Calculated properties

PBEsol gives GaBP2 [No. 156] ((0001) biaxial strain, ε_∥ = +0.5%) a unit-cell edge length a of 3.509 Å and a cell length c of 5.905 Å. MACE-MPA-0 (machine-learned potential) gives Pb4SnSe4Te [R3m] an average volume per atom of 31 Å^3/atom. PET-OMat-S+D3(BJ) (machine-learned potential) gives a (110)-oriented surface of cubic mercuric telluride [No. 216] (film thickness 9.2 Å) a surface energy of 0.3 J/m². PBE predicts that a (11-20)-oriented surface of Al3InP4 [No. 156] (film thickness 9.9 Å) has a conduction band minimum below the vacuum level of 3.9 eV. optB88-vdW gives BiSbSeTe2 [R3m] a VRH shear modulus G of 18.20 GPa, a Young's modulus E in the Hill approximation of 45.53 GPa, a stiffness matrix element C11 of 71.44 GPa, a stiffness matrix element C12 of 18.41 GPa and a stiffness matrix element C13 of 19.46 GPa. r2SCAN+rVV10 gives a (0001)-oriented surface of A-lanthanum(III) oxide (film thickness 6.2 Å) a VBM depth below vacuum of 5.9 eV. HSE06@PBE gives a neutral Ge-on-Si antisite (Ge_Si) (site 6 of 6) in Ge4Si3 [No. 8] (periodic cell with 42 atoms) a theoretical widest DOS gap near the Fermi level E_F of 1.063 eV and a theoretical gap between the highest occupied and lowest unoccupied levels of 1.063 eV. LDA predicts that a nanosheet of Mo3SSe3Te2 [No. 8] (2-layer stack) (remark: doubtful) has a conduction band minimum below the vacuum level of 4.3 eV. LDA gives Bi at the Mo position (Bi_Mo) in hexagonal molybdenum ditelluride (-2% biaxial strain in the (0001) plane, 1/8 doping) (remark: doubtful: it includes the strain energy of another functional's geometry) an energy of substitution of 3.5 eV. LDA predicts that a (100)-oriented surface of Ni2CaSi2 [No. 139] (film thickness 6.0 Å) (remark: doubtful: it includes the strain energy of another functional's geometry) has a surface energy of 1.7 J/m². PBEsol predicts that Te at the As position (Te_As) (next to 3 Al and 1 Ga) in AlGa2As3 [No. 156] (1 of 12 replaced) has a unit-cell edge length a of 4.074 Å, a cell length c of 9.893 Å, a mean dopant–neighbour distance over the 4 closest atoms of 2.705 Å and a ΔV/V (per-atom volumes) of 3.015 %. r2SCAN gives a neutral vacancy on the Sc sublattice (V_Sc) (6-fold site) in AlGaSc2O6 [No. 8] (periodic cell with 30 atoms) a total spin moment m_s of the cell of 3 μ_B and a largest atomic spin magnetic moment of 0.734 μ_B. PET-OMat-S (machine-learned potential) predicts that In2Ga2P3As [Amm2] has an average volume per atom of 24 Å^3/atom. PBE gives a neutral Al-on-Sc antisite (Al_Sc) in AlGa2ScN4 [No. 111] (32-site supercell, all Δμ = 0 relative to the elemental phases) a defect formation energy of 0.2 eV. rev-vdW-DF2 gives a nanosheet of MoTiTe4 [No. 31] (2-layer stack) (remark: doubtful) a work function φ of 5.1 eV. LDA gives a (100)-oriented surface of matlockite PbFCl (film thickness 4.1 Å) a conduction band minimum below the vacuum level of 3.6 eV.